[transition-state theory on rev-vdW-DF2//r2SCAN+rVV10] OH-terminated amorphous SiO2 (4.1 OH nm⁻²), WCl5 adsorbed on a full inhibitor layer of acetic acid (bound by AcOH + OH* → C2H3O2* + H2O; 3.4 per nm²), less one molecule per cell,, 1.45 nm² surface unit cell (remark: not checked against measurements; one patch of a glass that a learned potential made; the slab has a lower form; with estimated vibrations): Arrhenius parameter Ea of molecular desorption at 400 °C = 1.08 eV, lg(k_des/s⁻¹), molecular desorption, T = 250 °C = 7.5, lg(k_des/s⁻¹), molecular desorption, T = 400 °C = 9.8, lg(k_des/s⁻¹), molecular desorption, T = 550 °C = 11.3
[transition-state theory on rev-vdW-DF2//r2SCAN+rVV10] pristine W(110), MoOCl4 adsorbed on a full inhibitor layer of pyridine (bound by pyridine → C5H4N* + ½ H2; 4.7 per nm²), less one molecule per cell,, 1.48 nm² surface unit cell (remark: not checked against measurements; the inhibitors move aside, over an unknown barrier; with estimated vibrations): Arrhenius parameter Ea of molecular desorption at 400 °C = 2.19 eV, lg(k_des/s⁻¹), molecular desorption, T = 250 °C = -3.1, lg(k_des/s⁻¹), molecular desorption, T = 400 °C = 1.6, lg(k_des/s⁻¹), molecular desorption, T = 550 °C = 4.5
[transition-state theory on rev-vdW-DF2//r2SCAN+rVV10] bare Ru(0001), tricarbonyl(2,3-dimethylbutadiene)ruthenium adsorbed on a full inhibitor layer of aniline (bound by aniline → C6H6N* + ½ H2; 1.9 per nm²), 1.57 nm² cell (remark: not checked against measurements; it binds more strongly between the inhibitors; with estimated vibrations): Arrhenius parameter Ea of molecular desorption at 250 °C = 0.60 eV, lg(k_des/s⁻¹), molecular desorption, T = 150 °C = 11.3, lg(k_des/s⁻¹), molecular desorption, T = 250 °C = 12.7
[transition-state theory on ωB97M-V//r2SCAN+rVV10] amorphous HfO2 with 6.7 OH per nm², (cyclopentadienyl)tris(dimethylamido)hafnium adsorbed on a full inhibitor layer of iodoethane (bound by EtI → C2H5* + I*; 1.7 per nm²), less one molecule per cell,, 1.19 nm² cell (remark: not checked against measurements; one patch of a glass that a learned potential made; with estimated vibrations): Arrhenius parameter Ea of molecular desorption at 250 °C = 1.41 eV, lg(k_des/s⁻¹), molecular desorption, T = 150 °C = 2.3, lg(k_des/s⁻¹), molecular desorption, T = 250 °C = 5.5, lg(k_des/s⁻¹), molecular desorption, T = 350 °C = 7.7
[transition-state theory on r2SCAN+rVV10] amorphous Si3N4 surface with 4.3 NH2 nm⁻² and 4.3 NH nm⁻², MoO2Br2 adsorbed, 1.16 nm² surface unit cell (remark: not checked against measurements; one patch of a glass that a learned potential made; the slab has a lower form): Arrhenius parameter Ea of molecular desorption at 250 °C = 1.39 eV, base-10 logarithm of the Arrhenius A factor for non-dissociative desorption in s⁻¹ at 250 °C = 18.0, lg(k_des/s⁻¹), molecular desorption, T = 150 °C = 1.4, lg(k_des/s⁻¹), molecular desorption, T = 250 °C = 4.6, lg(k_des/s⁻¹), molecular desorption, T = 350 °C = 6.8, lg(k_des/s⁻¹), molecular desorption, T = 450 °C = 8.3
[transition-state theory on ωB97M-V//r2SCAN+rVV10] OH-terminated amorphous Al2O3 (7.2 OH nm⁻²), isopropoxodimethylaluminium adsorbed on a full inhibitor layer of acetylacetone (enol) (bound by Hacac + OH* → C5H7O2* + H2O; 3.6 per nm²), 1.11 nm² surface unit cell (remark: not checked against measurements; one patch of a glass that a learned potential made; the slab has a lower form; with estimated vibrations): Arrhenius parameter Ea of molecular desorption at 250 °C = 1.62 eV, lg(k_des/s⁻¹), molecular desorption, T = 150 °C = 2.2, lg(k_des/s⁻¹), molecular desorption, T = 250 °C = 5.9, lg(k_des/s⁻¹), molecular desorption, T = 350 °C = 8.4